r2SCAN gives rhombohedral CdB2SiO6 (R-3) (remark: without LO-TO splitting) a highest optical phonon frequency at Γ of 1263 1/cm.
PET-OMat-S (machine-learned potential) predicts that cubic Ba2InPO6 (Fm-3m) (+2.25% (001) biaxial strain, out-of-plane dimension fixed) (remark: without LO-TO splitting) has a highest optical phonon frequency at Γ of 645 1/cm.
r2SCAN predicts that tetragonal ordered Ga0.2Al0.8As (I-4m2) (remark: without LO-TO splitting) has a highest optical phonon frequency at Γ of 396 1/cm.
PBEsol predicts that cubic RbKS (F-43m) (remark: without LO-TO splitting) has a highest optical phonon frequency at Γ of 155 1/cm.
LDA predicts that trigonal Li2Nb2Se3O (P3m1) (remark: without LO-TO splitting) has a highest optical phonon frequency at Γ of 492 1/cm.
r2SCAN predicts that orthorhombic Co3Ga2B2 (Cmmm) (using the Co3Al2B2 cell parameters) (remark: without LO-TO splitting) has a highest optical phonon frequency at Γ of 915 1/cm.
SevenNet-0 (machine-learned potential) gives rhombohedral NaLuBi2O6 (R3) (remark: without LO-TO splitting) a highest optical phonon frequency at Γ of 476 1/cm.
MACE-MPA-0 (machine-learned potential) predicts that monoclinic ordered Pd4Sn0.5Ge0.5 (C2/m) (remark: without LO-TO splitting) has a highest optical phonon frequency at Γ of 232 1/cm.
r2SCAN gives rhombohedral CsAgCl2 (R-3m) (remark: without LO-TO splitting) a highest optical phonon frequency at Γ of 323 1/cm.
r2SCAN predicts that fluorite-type PtSn2 (Fm-3m) (+2% (111) biaxial strain) (remark: without LO-TO splitting) has a highest optical phonon frequency at Γ of 143 1/cm.
PET-OMat-S (machine-learned potential) predicts that HfMnAuRh (F-43m) (on the lattice of HfMnRuRh) (remark: without LO-TO splitting) has a highest optical phonon frequency at Γ of 202 1/cm.
r2SCAN gives tetragonal ordered In0.25Al0.75P0.5As0.5 (P-4m2) (uniaxial strain ε = -1% along [110]) (remark: without LO-TO splitting) a highest optical phonon frequency at Γ of 430 1/cm.
optPBE-vdW predicts that CsCl-type potassium hydride (Pm-3m) (+2.4% (001) biaxial strain, out-of-plane dimension fixed) (remark: without LO-TO splitting) has a highest optical phonon frequency at Γ of 371 1/cm.
MACE-MPA-0 (machine-learned potential) gives YPd (Cmcm) (+1.2% uniaxial strain along [010]) (remark: without LO-TO splitting) a highest optical phonon frequency at Γ of 139 1/cm.
HSE06 predicts that orthorhombic ScInGaAl (Pmmm) (remark: without LO-TO splitting) has a highest optical phonon frequency at Γ of 284 1/cm.
HSE06 gives ScCu2In3 (P6/mmm) (remark: without LO-TO splitting) a highest optical phonon frequency at Γ of 247 1/cm.